Calculated properties

Task: estimate the PBEsol result for In₆GaAlN₈ (space group P3m1, trigonal) (uniaxial [0001] strain of -1.5%).
Answer: mean transverse strain 0.407 %

Task: estimate the PBEsol result for NdFeNi4 (space group P-6m2) (-1.2% uniaxial strain along [0001]).
Answer: mean transverse strain 0.567 %

Q: What does r2SCAN give for Ba₃Sn₂ (space group P4₃2₁2, tetragonal) (uniaxial [001] strain of +1%)?
A: The mean transverse strain is -0.271 %.

Q: What does PBE give for Mn6IrPd (space group P-6m2) (-0.8% uniaxial strain along [0001])?
A: The mean transverse strain is 0.197 %.

Task: estimate the PBEsol result for PdTe2 (space group P-3m1) (+2% uniaxial strain along [1-100]).
Answer: mean transverse strain -0.746 %

Q: What does PBE give for BaSrTi2O6 (space group P4/mmm) (+1% uniaxial strain along [001])?
A: The mean transverse strain is -0.247 %.

Task: estimate the PBEsol result for Sr₂Hg₄TlIn (space group R3̄m, rhombohedral) (uniaxial [0001] strain of -1.2%).
Answer: mean transverse strain 0.437 %

Task: estimate the PBEsol result for LaNi3 (space group R-3m) (-2% uniaxial strain along [1-100]).
Answer: mean transverse strain 0.748 %

Task: estimate the PBE result for VTaC2 (space group R-3m) (+1.5% uniaxial strain along [0001]).
Answer: mean transverse strain -0.336 %

Q: What does PBEsol give for In₅GaP₆ (space group P3m1, trigonal) (uniaxial [0001] strain of +1.5%)?
A: The mean transverse strain is -0.340 %.

Q: What does PBE give for NaMn₂InTe₄ (space group I4̄2m, tetragonal) (uniaxial [110] strain of +1.5%)?
A: The mean transverse strain is -0.582 %.

Q: What does PBEsol give for Pr2O3 (space group P-3m1) (-1.5% uniaxial strain along [1-100])?
A: The mean transverse strain is 0.650 %.

Q: What does LDA give for SnSi2Ge3 (space group P3m1) (-1% uniaxial strain along [0001])?
A: The mean transverse strain is 0.194 %.

Q: What does PBEsol give for SnSb₂Te₄ (space group I4̄m2, tetragonal) (uniaxial [001] strain of -3%)?
A: The mean transverse strain is 0.152 %.

Task: estimate the PBEsol result for Sr₂HfTiO₆ (space group P4/mmm, tetragonal) (uniaxial [001] strain of -1.2%).
Answer: mean transverse strain 0.239 %

Q: What does PBE+D3(BJ) give for CdI2-type SnSe₂ (uniaxial [112̄0] strain of +1.5%)?
A: The mean transverse strain is -0.519 %.

Q: What does PBE+D3(BJ) give for Tl₂Ga₂Se₃Te (space group P3m1, trigonal) (uniaxial [112̄0] strain of -2.4%)?
A: The mean transverse strain is 0.671 %.

Task: estimate the PBEsol result for ZrNbCN (space group R3m, rhombohedral) (uniaxial [112̄0] strain of +2%).
Answer: mean transverse strain -0.506 %

Task: estimate the PBEsol result for CdHgSSe (space group R3m, rhombohedral) (uniaxial [0001] strain of -1%).
Answer: mean transverse strain 0.316 %

Task: estimate the PBE+D3(BJ) result for WSSe (space group P3̄m1, trigonal) (uniaxial [112̄0] strain of +0.75%).
Answer: mean transverse strain -0.130 %

Q: What does PBEsol give for Sb₂MnFeO₆ (space group R3, rhombohedral) (uniaxial [0001] strain of +3%)?
A: The mean transverse strain is -0.132 %.

Q: What does r2SCAN give for CaCuP (space group P6₃/mmc, hexagonal) (uniaxial [0001] strain of -3%)?
A: The mean transverse strain is 0.499 %.

Task: estimate the r2SCAN+D3(BJ) result for Sb₂SeTe₂ (space group R3m, rhombohedral) (uniaxial [112̄0] strain of -1%).
Answer: mean transverse strain 0.341 %

Q: What does rev-vdW-DF2 give for WTaSe₂Te₂ (space group P6̄m2, hexagonal) (uniaxial [11̄00] strain of +1.6%)?
A: The mean transverse strain is -0.344 %.

Q: What does PBE give for rutile-type IrO₂ (uniaxial [001] strain of -1%)?
A: The mean transverse strain is 0.346 %.

Q: What does PBEsol give for SrCaRu₂O₆ (space group I4̄2m, tetragonal) (uniaxial [110] strain of -3%)?
A: The mean transverse strain is 0.745 %.

Q: What does PBEsol give for Co2Cu2Al (space group Imm2) (-1.5% uniaxial strain along [100]) (remark: doubtful)?
A: The mean transverse strain is 0.518 %.

Task: estimate the PBEsol result for 18R-ZnS (space group R3m) (+0.5% uniaxial strain along [0001]).
Answer: mean transverse strain -0.124 %

Q: What does PBEsol give for CdInAlO₄ (space group R3m, rhombohedral) (uniaxial [112̄0] strain of -1%)?
A: The mean transverse strain is 0.332 %.

Task: estimate the PBEsol result for ZrHfGeN (space group R3m, rhombohedral) (uniaxial [0001] strain of +1.5%).
Answer: mean transverse strain -0.585 %

Q: What does PBE give for Al3AsSb2 (space group P-4m2) (+2.25% uniaxial strain along [001])?
A: The mean transverse strain is -0.691 %.

Q: What does r2SCAN give for Li₄NiHg₂Sn (space group R3m, rhombohedral) (uniaxial [0001] strain of -0.8%)?
A: The mean transverse strain is 0.142 %.